DFT results

The reaction Ru(EtCp)2 → C14H17Ru* + H* (by C-H scission; Ru(EtCp)2 = bis(ethylcyclopentadienyl)ruthenium) at a full inhibitor layer of pyridine (bound by pyridine → C5H4N* + ½ H2; 4.7 per nm²) on W(110) (clean surface) (1.48 nm² cell) was studied in optB88-vdW//r²SCAN+rVV10 (remark: not checked against measurements; the inhibitors move aside, over an unknown barrier), where its transition-state energy (relative to the separated reactants) equals 1.40 eV, its activation barrier (from the adsorbed state) equals 2.29 eV, its shift of the transition-state energy by the inhibitor (inhibited less uninhibited surface, each at its best site) equals 4.52 eV and its reaction energy (from the separated reactants to the adsorbed products) equals 0.78 eV. One NO molecule in Si<sub>44</sub>N<sub>62</sub>H<sub>26</sub> model of a-SiN:H with 20% hydrogen content (at one cell's lowest site, centred 2.97 Å from the nearest atom of the undisturbed glass, closest contact N to H 2.44 Å, at rest) was studied in r²SCAN+rVV10 (remark: the glass is a bond-switching model; the search can miss sites where the gas takes an electron or reacts; a lower site may be missing), where its Bader charge of the molecule equals -0.03 e, its share of the free molecule's spin that stays on it equals 0.99, its bond length in the molecule equals 1.165 Å, its largest displacement of an atom of the glass equals 0.04 Å and its strain energy of the glass equals 0.00 eV. Within HSE06 + Boltzmann transport with a constant mean free path, BaMg<sub>4</sub>Ge<sub>3</sub> in P4/mmm, No. 123 (r2SCAN structure) (remark: the same calculation in r2SCAN missed its lab check; its Fermi surface is small, so slight doping could change this greatly; the mean Hall coefficient's sign depends on the scattering that is assumed) is found to have an ordinary weak-field Hall coefficient at 295 K (negative if electron-like) (field along a) of 195 ×10⁻¹⁰ m³/C, an ordinary weak-field Hall coefficient at 295 K (negative if electron-like) (field along c) of -82.3 ×10⁻¹⁰ m³/C and an ordinary weak-field Hall coefficient at 295 K (negative if electron-like) (averaged over directions) of 103 ×10⁻¹⁰ m³/C. Within rev-vdW-DF2, adsorbed SiI<sub>3</sub> on Si–Ti-terminated C54-TiSi<sub>2</sub>(131) (lattice constants ordered a < b < c) (remark: some starts fell apart, so it may be short-lived) is found to have a shortest bond from adsorbate I to surface Ti of 2.71 Å, a shortest bond from adsorbate Si to surface Ti of 2.54 Å, a shortest bond from adsorbate Si to surface Si of 2.85 Å and a longest I-Si bond length within the adsorbate of 2.92 Å. Within rev-vdW-DF2, the loss of one H atom from adsorbed CH<sub>3</sub>CH<sub>2</sub>OH to the Co(0001) surface, leaving CH<sub>3</sub>CH<sub>2</sub>O* and H* is found to have a O-H distance in the transition state (breaking bond) of 1.24 Å, a magnitude of the transition state's imaginary frequency (rigid slab) of 1157 cm-1, a net Bader charge on the adsorbate in the transition state of -0.30 e and a zero-point correction to the forward barrier of -0.19 eV. Within binary-encounter-Bethe (BEB) theory on Hartree-Fock orbitals with an ωB97M-V threshold, gaseous AuMe(PF3) (name: methyl(trifluorophosphine)gold) (remark: not checked against measurements; Hartree-Fock's electronic state may differ from DFT's) is found to have a total electron-impact ionization cross section at 10 eV of 0.0937 Å², a total electron-impact ionization cross section at 12 eV of 0.424 Å², a total electron-impact ionization cross section at 15 eV of 1.45 Å², a total electron-impact ionization cross section at 20 eV of 3.72 Å², a total electron-impact ionization cross section at 30 eV of 7.72 Å² and a total electron-impact ionization cross section at 50 eV of 11.6 Å². Within B3LYP-D4/C-PCM, the transition state in the aqueous cleavage of the Si-H bond of Si(BH3⁻)(SiH3)(OH)-H (a cluster model of silicon with boron) by water (3 further explicit waters, in pure water, direct path with no adduct; at this point: Si-O forms, Si-H breaks and 3 H transfers) is found to have a Si-H distance (bond to the leaving group) of 2.051 Å, a magnitude of the imaginary frequency of 400 cm-1, a Si-O distance (forming bond) of 1.758 Å and an angle between the forming bond and the bond to the leaving group of 81 degrees. Within HSE06 on r²SCAN+rVV10 geometries, AbA-BcB-CaC-AbA stacked 4-layer WSe<sub>2</sub> (sites lettered from the bottom, anions in capitals) (remark: not checked against measurements) is found to have a mean electrostatic potential at layer 2's atoms minus layer 1's (from the bottom) of -36.8 mV, a mean electrostatic potential at layer 3's atoms minus layer 2's (from the bottom) of -45.4 mV and a mean electrostatic potential at layer 4's atoms minus layer 3's (from the bottom) of -51.7 mV. Sn at the Σ5 (001) twist grain boundary in bcc Mo (one solute atom per 0.99 nm²) was studied in r²SCAN (remark: this method missed its lab check), where its segregation energy from a substitutional site in bulk Mo (negative if bound) (most stable site) equals -0.72 eV. Within r²SCAN ΔSCF on r²SCAN+rVV10 geometries, an F atom (bonded to Si of the surface) of reacted NF3 (split into CH3F2N (with CH3 from the slab, with no bond to the surface) and F (on Si)) on (101) surface of α-cristobalite SiO<sub>2</sub> bearing 2.4 trimethylsiloxy and 2.4 OH groups per square nanometer (coverage 0.61 per nm²) (remark: not checked against measurements; one of several forms of this termination; other products may be lower) is found to have a core-level F 1s binding-energy shift (relative to F bonded to N in gaseous NF3) of -3.78 eV, an initial-state part of the F 1s shift (relative to F bonded to N in gaseous NF3) of -3.17 eV and a final-state (screening) part of the F 1s shift (relative to F bonded to N in gaseous NF3) of -0.61 eV. Within transition-state theory on r²SCAN+rVV10, the reaction MoOF5* + H2 → MoHF5(OH)* on a-HfO<sub>2</sub> slab with 6.7 OH per nm² following the reaction MoF<sub>6</sub> → MoF<sub>5</sub>(ads) + F(ads) (one O migrates from the surface onto Mo during relaxation of the product) (1.19 nm² cell, gas at 10 Pa) (remark: not checked against measurements; one patch of a glass that a learned potential made; the precursor's own reaction is doubtful; the product can fall back, so it assumes a further step that takes 1 s; with estimated vibrations) is found to have a log10 of the net rate per site in s⁻¹, ignoring competing reactions (150 °C) of -22.1, a log10 of the net rate per site in s⁻¹, ignoring competing reactions (250 °C) of -19.8, a log10 of the net rate per site in s⁻¹, ignoring competing reactions (350 °C) of -18.3 and a log10 of the net rate per site in s⁻¹, ignoring competing reactions (450 °C) of -17.1. gaseous NiOBr (name: bromooxonickel) was studied in binary-encounter-Bethe (BEB) theory on Hartree-Fock orbitals with an ωB97M-V threshold (remark: not checked against measurements; its ionization threshold is unsure; Hartree-Fock's electronic state may differ from DFT's), where its peak total electron-impact ionization cross section equals 7.92 Å² and its electron energy at the peak of the ionization cross section equals 76 eV.